Ta₄Ga₂N (P4/mmm)
functional: DFT-r2SCAN
average volume per atom: 15.2 Å3/atom

Ti₅Si₄(001) deposited on BAs(100)
functional: r2SCAN+rVV10 with HSE06 band edges
remark: this method failed a lab check: a barrier's change between two metals on one substrate
Schottky barrier height for electrons: 1.28 eV
Schottky barrier height for holes: 0.471 eV

YGe(001) deposited on hexagonal GaN(10-10)
functional: r2SCAN+rVV10 with HSE06 band edges
remark: this method failed a lab check: a barrier's change between two metals on one substrate
Schottky barrier height for electrons: 0.930 eV
Schottky barrier height for holes: 2.27 eV

P-6m2 MoP(10-11) on P63/mmc BN(0001)
functional: r2SCAN+rVV10
smallest cross-interface atomic separation: 2.61 Å
interfacial dipole energy: 0.696 eV

Ge(110)/Bi₂Al₄O₉(100) interface
functional: r2SCAN+rVV10 with HSE06 band edges
VBO (film relative to the substrate): 2.76 eV
CBO (film relative to the substrate): -0.427 eV

MgS(100)/La₂Zr₂O₇(110) interface
functional: r2SCAN+rVV10 with HSE06 band edges
VBO (film relative to the substrate): 1.91 eV
CBO (film relative to the substrate): 0.199 eV

YNi₂(111) deposited on CaMg₂As₂(0001)
functional: r2SCAN+rVV10 with HSE06 band edges
remark: this method failed a lab check: a barrier's change between two metals on one substrate
Schottky barrier height for electrons: 0.367 eV
Schottky barrier height for holes: 1.48 eV

SnSe monolayer/1T-TaS₂ interface
functional: r2SCAN+rVV10
unrelaxed work of adhesion: 0.354 J/m²
sheet-to-surface distance: 3.16 Å
contact work function: 5.19 eV